DFT results

## gas-phase reaction Ag(NEt2) → AgH + EtN=CHMe
PBE0-D3(BJ) results
remark: not checked against measurements
ΔH‡_298K for a single step: 150.4 kJ/mol
entropy of activation at 298 K and 1 bar (one step): 7 J/(mol K)

## gaseous Si2HCl5, name: pentachlorodisilane
PBE0-D3(BJ)//ωB97X-D3(BJ) results
vertical ionisation energy (VIE): 10.21 eV
AIE: 9.52 eV

## a-In-Ga-Zn-O (In:Ga:Zn = 2:1:1) containing an H_i defect, number of atoms: 171, sample index: 2, Fermi level: CBM, reference: ½H₂
DFT (r2SCAN) results
remark: a learned potential made the glass; not checked against measurements
formation energy E^f[X^q] of the lowest-energy site, q = +1: -1.29 eV
minimum formation energy across sites in the -1 charge state, excluding non-hydride configurations at -1: 0.84 eV
defect formation energy at the lowest-energy site (q = -1, OH beside two trapped electrons): 0.03 eV

## CCCCC on Al/Sc-terminated Al₃Sc(111)
rev-vdW-DF2 results
Bader charge on the adsorbate (net): -3.45 e
ΔΦ (after minus before adsorption) at one adsorbate per 1.16 nm²: 0.15 eV
top harmonic vibrational frequency of the adsorbed species: 1707 1/cm

## indium zinc oxide (amorphous, 2 In per 1 Zn), O atom (bonded to 2 In and 1 Zn; 2.04 Å from the defect) at an O vacancy holding two H (charge +2; as one H on metal and a hydroxyl; the missing O was bonded to 4 In; nearest metals In at 2.1 Å, In at 2.2 Å, In at 2.7 Å, In at 3.1 Å and In at 3.5 Å)
HSE06 on r2SCAN geometries results
remark: such values missed their lab check; a learned potential made the glass; the sign means little, as η is near 1
oxygen-17 quadrupolar coupling C_Q: 4.63 MHz

## gas-phase reaction Ni(acac)2 → Ni(acac)(CH3) + CH3C(O)CHCO, acac: acetylacetonate
CCSD(T)//PBE0-D3(BJ) results
remark: the same calculation in ωB97M-V missed its lab check on main-group barriers; the saddle lies below the separated products; a ground state's spin is unsure; a bond opens before this saddle, over an unknown barrier; the products need a change of spin
activation enthalpy ΔH‡ at 298 K, one step: 183.1 kJ/mol

## P42/mnm phase of SnO₂ containing 1.7×10²¹ phosphorus atoms per cm³ in place of 6.25% of its tin atoms, neutral dopants in a periodic supercell, undoped r2SCAN lattice parameters, without SOC
DFT (r2SCAN) results
remark: the same calculation in HSE06 missed its lab check
optical band gap widening of the undoped host with the same number of electrons in the rigid-band model: 1.818 eV
optical effective mass of the undoped host in the rigid-band approximation at the same electron concentration: 0.454 m_0
unscreened plasmon energy of the undoped host at matched electron density in the rigid-band approximation (RBA): 2.29 eV

## aqueous cleavage of the Si-Si bond of SiH-Si across the dimer of a nine-atom cage cut from Si(100) and capped with H (a cluster model of silicon) by F⁻, microsolvated by 3 extra waters, 1 mol/L etchant, associative route, not the most favorable path found
ωB97M-V/C-PCM//B3LYP-D4 results
remark: this method missed its lab check; rough, as a constrained structure stands in for a saddle
Gibbs energy of activation at 25 °C taken as the largest increase from the reactants or any preceding minimum: 77.0 kJ/mol

## gas-phase DI channel e⁻ + MoO₂ClI → 2e⁻ + MoOClI⁺ + O
r2SCAN-D4//ωB97X-D3(BJ) results
remark: not checked against measurements
thermodynamic threshold (T = 0 K): 15.01 eV

## monoclinic HfO2 in P21/c, C on O's site next to Si on Hf's site, charge +2, at a 3-fold site of O, C1 symmetry, local vibrational mode: the highest of 2
DFT (r2SCAN) results
remark: its lab check passed, but had no case like this
harmonic frequency: 1033 1/cm
harmonic frequency with ¹³C substituted for ¹²C at the defect C atom: 1007 1/cm
harmonic LVM frequency ω with ³⁰Si instead of ²⁸Si as the defect Si atom: 1030 1/cm
harmonic wavenumber after ¹⁶O → ¹⁸O isotopic substitution of one oxygen atom 1.43 Å from the defect's carbon: 1024 1/cm

## YNi₄P₂ in P4₂/mnm, after r2SCAN structural relaxation
LAK + Boltzmann transport with a constant mean free path results
remark: the same calculation in r2SCAN missed its lab check
Hall carrier density at 295 K from the absolute value of the average Hall coefficient: 2.29 ×10²² cm⁻³
Hall mobility per nanometre of carrier mean free path (T = 295 K): 1.66 cm²/Vs

## reaction CH₃C(N)CHO* + O* → CH₃C(N)CO* + OH* on the Cu(111) surface
r2SCAN+rVV10//rev-vdW-DF2 results
remark: not checked against measurements
reaction energy with each species adsorbed separately: 0.06 eV